{"compound": "4H-SiC", "space_group": "P63mc, No. 186", "system": "Sb dopant on a C site (Sb_C), 4H phase, C h-site, charge state 0, spin moment 1 μB per defect, defect density 1e20 cm^-3", "method": "PBEsol (partly with r2SCAN force constants) + T-matrix and Boltzmann transport", "remark": "the same calculation in r2SCAN missed its lab check; leaves out scattering by the defect's spin or reorientation; from a small supercell, whose images affect the defect strongly; sensitive to a small gap between the defect's levels", "mean phonon-defect scattering rate from the force-constant change alone (2 THz) [ns⁻¹]": 0.17, "mean phonon-defect scattering rate from the force-constant change alone (3 THz) [ns⁻¹]": 2.1, "mean phonon-defect scattering rate from the force-constant change alone (4 THz) [ns⁻¹]": 24, "mean phonon-defect scattering rate from the force-constant change alone (6 THz) [ns⁻¹]": 81, "mean phonon-defect scattering rate from the force-constant change alone (8 THz) [ns⁻¹]": 130, "mean phonon-defect scattering rate from the force-constant change alone (12 THz) [ns⁻¹]": 110}
{"compound": "bixbyite In2O3", "space_group": "Ia-3", "system": "Mg on In's site, C2-symmetric In site, charge -1, no free-carrier scattering, 1e20 defects/cm³", "method": "HSE06 (partly with r2SCAN force constants) + T-matrix and Boltzmann transport", "remark": "the same calculation in r2SCAN missed its lab check on dopants that give free carriers; the defect's scattering is probably a little low", "mean phonon-defect scattering rate from the force-constant change alone (0.5 THz) [ns⁻¹]": 0.0038, "mean phonon-defect scattering rate from the force-constant change alone (1 THz) [ns⁻¹]": 0.063, "mean phonon-defect scattering rate from the force-constant change alone (1.5 THz) [ns⁻¹]": 0.36, "mean phonon-defect scattering rate from the force-constant change alone (2 THz) [ns⁻¹]": 1.4, "mean phonon-defect scattering rate from the force-constant change alone (3 THz) [ns⁻¹]": 16, "mean phonon-defect scattering rate from the force-constant change alone (4 THz) [ns⁻¹]": 44}
{"compound": "C", "space_group": "Fd-3m", "system": "F on C's site, charge -1, 2 unpaired electrons, no free-carrier scattering, 1e20 defects/cm³", "method": "r2SCAN + T-matrix and Boltzmann transport", "remark": "this method missed its lab check on dopants that give free carriers; leaves out scattering by the defect's spin or reorientation", "mean phonon-defect scattering rate from the force-constant change alone (4 THz) [ns⁻¹]": 0.60, "mean phonon-defect scattering rate from the force-constant change alone (6 THz) [ns⁻¹]": 4.8, "mean phonon-defect scattering rate from the force-constant change alone (8 THz) [ns⁻¹]": 200, "mean phonon-defect scattering rate from the force-constant change alone (12 THz) [ns⁻¹]": 120, "mean phonon-defect scattering rate from the force-constant change alone (16 THz) [ns⁻¹]": 140, "mean phonon-defect scattering rate from the force-constant change alone (24 THz) [ns⁻¹]": 120}
{"compound": "zinc-blende AlP", "space_group": "F-43m", "system": "Ge on Al's site, charge +1, no free-carrier scattering, 1e20 defects/cm³", "method": "r2SCAN + T-matrix and Boltzmann transport", "remark": "this method missed its lab check on dopants that give free carriers; the defect's scattering is probably a little low", "mean phonon-defect scattering rate from the force-constant change alone (1 THz) [ns⁻¹]": 0.0082, "mean phonon-defect scattering rate from the force-constant change alone (1.5 THz) [ns⁻¹]": 0.049, "mean phonon-defect scattering rate from the force-constant change alone (2 THz) [ns⁻¹]": 0.18, "mean phonon-defect scattering rate from the force-constant change alone (3 THz) [ns⁻¹]": 1.7, "mean phonon-defect scattering rate from the force-constant change alone (4 THz) [ns⁻¹]": 9.4, "mean phonon-defect scattering rate from the force-constant change alone (6 THz) [ns⁻¹]": 13}
{"compound": "monoclinic HfO2", "space_group": "P21/c", "system": "N on O's site, threefold O site, charge -1, no free-carrier scattering, 1e20 defects/cm³", "method": "PBEsol (partly with r2SCAN force constants) + T-matrix and Boltzmann transport", "remark": "the same calculation in r2SCAN missed its lab check on dopants that give free carriers; the defect's scattering is probably a little low; the host's anharmonic force constants fit less well than usual", "mean phonon-defect scattering rate from the force-constant change alone (1.5 THz) [ns⁻¹]": 0.24, "mean phonon-defect scattering rate from the force-constant change alone (2 THz) [ns⁻¹]": 0.95, "mean phonon-defect scattering rate from the force-constant change alone (3 THz) [ns⁻¹]": 11, "mean phonon-defect scattering rate from the force-constant change alone (4 THz) [ns⁻¹]": 15, "mean phonon-defect scattering rate from the force-constant change alone (6 THz) [ns⁻¹]": 14, "mean phonon-defect scattering rate from the force-constant change alone (8 THz) [ns⁻¹]": 23}
{"compound": "wurtzite ZnO", "space_group": "P63mc", "system": "Fe on Zn's site, charge +1, 5 unpaired electrons, no free-carrier scattering, 1e20 defects/cm³", "method": "r2SCAN + T-matrix and Boltzmann transport", "remark": "this method missed its lab check on dopants that give free carriers; the defect's scattering is probably a little low; leaves out scattering by the defect's spin or reorientation; the longest shear waves are probably too slow", "mean phonon-defect scattering rate from the force-constant change alone (0.5 THz) [ns⁻¹]": 0.0037, "mean phonon-defect scattering rate from the force-constant change alone (1 THz) [ns⁻¹]": 0.054}
{"compound": "zinc-blende InP", "space_group": "F-43m", "system": "Bi on P's site, neutral, 1e20 defects/cm³", "method": "PBEsol (partly with r2SCAN force constants) + T-matrix and Boltzmann transport", "remark": "the same calculation in r2SCAN missed its lab check", "mean phonon-defect scattering rate from the force-constant change alone (0.5 THz) [ns⁻¹]": 0.020, "mean phonon-defect scattering rate from the force-constant change alone (1 THz) [ns⁻¹]": 0.73, "mean phonon-defect scattering rate from the force-constant change alone (1.5 THz) [ns⁻¹]": 61, "mean phonon-defect scattering rate from the force-constant change alone (2 THz) [ns⁻¹]": 40, "mean phonon-defect scattering rate from the force-constant change alone (3 THz) [ns⁻¹]": 1.3}
{"compound": "monoclinic Ga2O3", "system": "Fe dopant on a Ga site (Fe_Ga), uncharged, at the octahedral gallium position, 5 unpaired e⁻, 1×10²⁰ defects per cm³", "method": "PBEsol (partly with r2SCAN force constants) + T-matrix and Boltzmann transport", "remark": "the same calculation in r2SCAN missed its lab check; leaves out scattering by the defect's spin or reorientation; the change in the bonds probably reaches beyond the atoms calculated", "mean phonon-defect scattering rate from the force-constant change alone (1.5 THz) [ns⁻¹]": 0.084, "mean phonon-defect scattering rate from the force-constant change alone (2 THz) [ns⁻¹]": 0.32, "mean phonon-defect scattering rate from the force-constant change alone (3 THz) [ns⁻¹]": 3.2, "mean phonon-defect scattering rate from the force-constant change alone (4 THz) [ns⁻¹]": 10, "mean phonon-defect scattering rate from the force-constant change alone (6 THz) [ns⁻¹]": 5.9}
{"compound": "BN", "space_group": "F-43m", "system": "As on B's site, neutral, 1e20 defects/cm³", "method": "r2SCAN + T-matrix and Boltzmann transport", "remark": "this method missed its lab check", "mean phonon-defect scattering rate from the force-constant change alone (3 THz) [ns⁻¹]": 0.44, "mean phonon-defect scattering rate from the force-constant change alone (4 THz) [ns⁻¹]": 1.5, "mean phonon-defect scattering rate from the force-constant change alone (6 THz) [ns⁻¹]": 11, "mean phonon-defect scattering rate from the force-constant change alone (8 THz) [ns⁻¹]": 84, "mean phonon-defect scattering rate from the force-constant change alone (12 THz) [ns⁻¹]": 190, "mean phonon-defect scattering rate from the force-constant change alone (16 THz) [ns⁻¹]": 140}
{"compound": "wurtzite AlN", "space_group": "P63mc, No. 186", "system": "Fe interstitial (Fe_i), defects of charge +2 at 1 × 10²⁰ cm⁻³, no scattering by free electrons or holes", "method": "r2SCAN + T-matrix and Boltzmann transport", "remark": "this method missed its lab check on dopants that give free carriers; the defect's scattering is probably a little low", "mean phonon-defect scattering rate from the force-constant change alone (2 THz) [ns⁻¹]": 0.18, "mean phonon-defect scattering rate from the force-constant change alone (3 THz) [ns⁻¹]": 0.91, "mean phonon-defect scattering rate from the force-constant change alone (4 THz) [ns⁻¹]": 2.8, "mean phonon-defect scattering rate from the force-constant change alone (6 THz) [ns⁻¹]": 25, "mean phonon-defect scattering rate from the force-constant change alone (8 THz) [ns⁻¹]": 97, "mean phonon-defect scattering rate from the force-constant change alone (12 THz) [ns⁻¹]": 110}
{"compound": "ZB GaAs", "system": "Sn dopant on a Ga site (Sn_Ga), defects of charge +1 at 1 × 10²⁰ cm⁻³, no scattering by free electrons or holes", "method": "PBEsol (partly with r2SCAN force constants) + T-matrix and Boltzmann transport", "remark": "the same calculation in r2SCAN missed its lab check on dopants that give free carriers; the defect's scattering is probably a little low", "mean phonon-defect scattering rate from the force-constant change alone (0.5 THz) [ns⁻¹]": 0.0017, "mean phonon-defect scattering rate from the force-constant change alone (1 THz) [ns⁻¹]": 0.037, "mean phonon-defect scattering rate from the force-constant change alone (1.5 THz) [ns⁻¹]": 0.38, "mean phonon-defect scattering rate from the force-constant change alone (2 THz) [ns⁻¹]": 5.8, "mean phonon-defect scattering rate from the force-constant change alone (3 THz) [ns⁻¹]": 3.6, "mean phonon-defect scattering rate from the force-constant change alone (4 THz) [ns⁻¹]": 0.50}
{"compound": "zinc-blende GeSi", "system": "Ca dopant on a Si site (Ca_Si), chemically ordered cell, 1E20 defects/cc, each of charge -2, Ca relaxes away from the substitutional site, carrier scattering of phonons omitted", "method": "r2SCAN + T-matrix and Boltzmann transport", "remark": "this method missed its lab check on dopants that give free carriers; the real, disordered material conducts heat much less well", "mean phonon-defect scattering rate from the force-constant change alone (0.5 THz) [ns⁻¹]": 0.073, "mean phonon-defect scattering rate from the force-constant change alone (1 THz) [ns⁻¹]": 1.4, "mean phonon-defect scattering rate from the force-constant change alone (1.5 THz) [ns⁻¹]": 15, "mean phonon-defect scattering rate from the force-constant change alone (2 THz) [ns⁻¹]": 200, "mean phonon-defect scattering rate from the force-constant change alone (3 THz) [ns⁻¹]": 130, "mean phonon-defect scattering rate from the force-constant change alone (4 THz) [ns⁻¹]": 97}
{"compound": "wurtzite BeO", "system": "Si dopant on a Be site (Si_Be), with 1 × 10²⁰ cm⁻³ of charge-neutral defects", "method": "r2SCAN + T-matrix and Boltzmann transport", "remark": "this method missed its lab check", "mean phonon-defect scattering rate from the force-constant change alone (3 THz) [ns⁻¹]": 61, "mean phonon-defect scattering rate from the force-constant change alone (4 THz) [ns⁻¹]": 110, "mean phonon-defect scattering rate from the force-constant change alone (6 THz) [ns⁻¹]": 180, "mean phonon-defect scattering rate from the force-constant change alone (8 THz) [ns⁻¹]": 150, "mean phonon-defect scattering rate from the force-constant change alone (12 THz) [ns⁻¹]": 130, "mean phonon-defect scattering rate from the force-constant change alone (16 THz) [ns⁻¹]": 150}
{"compound": "rhombohedral GaInZnO4", "space_group": "R3m, No. 160", "system": "vanadium dopant on a Zn site, ordered approximant, net defect charge +3 e, 1×10²⁶ defects/m³, e-ph scattering omitted", "method": "PBEsol (partly with r2SCAN force constants) + T-matrix and Boltzmann transport", "remark": "the same calculation in r2SCAN missed its lab check on dopants that give free carriers; the defect's scattering is probably a little low; the real, disordered material conducts heat much less well", "mean phonon-defect scattering rate from the force-constant change alone (0.5 THz) [ns⁻¹]": 0.097, "mean phonon-defect scattering rate from the force-constant change alone (1 THz) [ns⁻¹]": 1.7, "mean phonon-defect scattering rate from the force-constant change alone (1.5 THz) [ns⁻¹]": 12, "mean phonon-defect scattering rate from the force-constant change alone (2 THz) [ns⁻¹]": 140, "mean phonon-defect scattering rate from the force-constant change alone (3 THz) [ns⁻¹]": 76, "mean phonon-defect scattering rate from the force-constant change alone (4 THz) [ns⁻¹]": 110}
{"compound": "beta-Si3N4", "space_group": "P63/m, No. 176", "system": "O interstitial (O_i), defects of charge -2 at 1 × 10²⁰ cm⁻³, no scattering by free electrons or holes", "method": "PBEsol (partly with r2SCAN force constants) + T-matrix and Boltzmann transport", "remark": "the same calculation in r2SCAN missed its lab check on dopants that give free carriers; the defect's scattering is probably a little low; this method makes the pure crystal's conductivity far too high", "mean phonon-defect scattering rate from the force-constant change alone (2 THz) [ns⁻¹]": 0.52, "mean phonon-defect scattering rate from the force-constant change alone (3 THz) [ns⁻¹]": 6.0, "mean phonon-defect scattering rate from the force-constant change alone (4 THz) [ns⁻¹]": 7.4, "mean phonon-defect scattering rate from the force-constant change alone (6 THz) [ns⁻¹]": 68, "mean phonon-defect scattering rate from the force-constant change alone (8 THz) [ns⁻¹]": 120, "mean phonon-defect scattering rate from the force-constant change alone (12 THz) [ns⁻¹]": 120}
{"compound": "zinc-blende BP", "system": "Y dopant on a B site (Y_B), charge state 0, optimized geometry with off-center Y, 1E20 defects/cc", "method": "r2SCAN + T-matrix and Boltzmann transport", "remark": "this method missed its lab check", "mean phonon-defect scattering rate from the force-constant change alone (1.5 THz) [ns⁻¹]": 0.24, "mean phonon-defect scattering rate from the force-constant change alone (2 THz) [ns⁻¹]": 0.82, "mean phonon-defect scattering rate from the force-constant change alone (3 THz) [ns⁻¹]": 9.8, "mean phonon-defect scattering rate from the force-constant change alone (4 THz) [ns⁻¹]": 99, "mean phonon-defect scattering rate from the force-constant change alone (6 THz) [ns⁻¹]": 130, "mean phonon-defect scattering rate from the force-constant change alone (8 THz) [ns⁻¹]": 150}
{"compound": "zinc-blende GaP", "space_group": "F-43m, No. 216", "system": "Co dopant on a Ga site (Co_Ga), q = -1, S = 3/2, without phonon–carrier scattering, n_def = 1×10²⁰ cm⁻³", "method": "PBEsol (partly with r2SCAN force constants) + T-matrix and Boltzmann transport", "remark": "the same calculation in r2SCAN missed its lab check on dopants that give free carriers; the defect's scattering is probably a little low; leaves out scattering by the defect's spin or reorientation; the change in the bonds probably reaches beyond the atoms calculated", "mean phonon-defect scattering rate from the force-constant change alone (0.5 THz) [ns⁻¹]": 0.0020, "mean phonon-defect scattering rate from the force-constant change alone (1 THz) [ns⁻¹]": 0.037, "mean phonon-defect scattering rate from the force-constant change alone (1.5 THz) [ns⁻¹]": 0.24, "mean phonon-defect scattering rate from the force-constant change alone (2 THz) [ns⁻¹]": 1.4, "mean phonon-defect scattering rate from the force-constant change alone (3 THz) [ns⁻¹]": 25}
{"compound": "cubic MgO", "space_group": "Fm-3m, No. 225", "system": "P dopant on a Mg site (P_Mg), defects of charge +3 at 1 × 10²⁰ cm⁻³, no scattering by free electrons or holes", "method": "PBEsol (partly with r2SCAN force constants) + T-matrix and Boltzmann transport", "remark": "the same calculation in r2SCAN missed its lab check on dopants that give free carriers; the defect's scattering is probably a little low", "mean phonon-defect scattering rate from the force-constant change alone (2 THz) [ns⁻¹]": 0.95, "mean phonon-defect scattering rate from the force-constant change alone (3 THz) [ns⁻¹]": 3.9, "mean phonon-defect scattering rate from the force-constant change alone (4 THz) [ns⁻¹]": 12, "mean phonon-defect scattering rate from the force-constant change alone (6 THz) [ns⁻¹]": 120, "mean phonon-defect scattering rate from the force-constant change alone (8 THz) [ns⁻¹]": 130, "mean phonon-defect scattering rate from the force-constant change alone (12 THz) [ns⁻¹]": 210}
{"compound": "alpha-Al2O3", "space_group": "R-3c", "system": "Cr on Al's site, neutral, 3 unpaired electrons, 1e20 defects/cm³", "method": "r2SCAN + T-matrix and Boltzmann transport", "remark": "this method missed its lab check; leaves out scattering by the defect's spin or reorientation", "mean phonon-defect scattering rate from the force-constant change alone (2 THz) [ns⁻¹]": 0.051, "mean phonon-defect scattering rate from the force-constant change alone (3 THz) [ns⁻¹]": 0.27, "mean phonon-defect scattering rate from the force-constant change alone (4 THz) [ns⁻¹]": 0.85, "mean phonon-defect scattering rate from the force-constant change alone (6 THz) [ns⁻¹]": 4.1, "mean phonon-defect scattering rate from the force-constant change alone (8 THz) [ns⁻¹]": 10, "mean phonon-defect scattering rate from the force-constant change alone (12 THz) [ns⁻¹]": 32}
{"compound": "zinc-blende AlAs", "system": "Sb dopant on an As site (Sb_As), with 1 × 10²⁰ cm⁻³ of charge-neutral defects", "method": "r2SCAN + T-matrix and Boltzmann transport", "remark": "this method missed its lab check", "mean phonon-defect scattering rate from the force-constant change alone (0.5 THz) [ns⁻¹]": 0.0010, "mean phonon-defect scattering rate from the force-constant change alone (1 THz) [ns⁻¹]": 0.020, "mean phonon-defect scattering rate from the force-constant change alone (1.5 THz) [ns⁻¹]": 0.15, "mean phonon-defect scattering rate from the force-constant change alone (2 THz) [ns⁻¹]": 0.89, "mean phonon-defect scattering rate from the force-constant change alone (3 THz) [ns⁻¹]": 15, "mean phonon-defect scattering rate from the force-constant change alone (4 THz) [ns⁻¹]": 11}
{"compound": "α-Ge", "system": "substitutional B (B_Ge), defects of charge -1 at 1 × 10²⁰ cm⁻³, no scattering by free electrons or holes", "method": "PBEsol (partly with r2SCAN force constants) + T-matrix and Boltzmann transport", "remark": "the same calculation in r2SCAN missed its lab check on dopants that give free carriers; from a small supercell, whose images affect the defect strongly; the host's gap nearly or wholly closes in this functional", "mean phonon-defect scattering rate from the force-constant change alone (0.5 THz) [ns⁻¹]": 0.0031, "mean phonon-defect scattering rate from the force-constant change alone (1 THz) [ns⁻¹]": 0.070, "mean phonon-defect scattering rate from the force-constant change alone (1.5 THz) [ns⁻¹]": 1.0, "mean phonon-defect scattering rate from the force-constant change alone (2 THz) [ns⁻¹]": 13, "mean phonon-defect scattering rate from the force-constant change alone (3 THz) [ns⁻¹]": 47, "mean phonon-defect scattering rate from the force-constant change alone (4 THz) [ns⁻¹]": 1.3}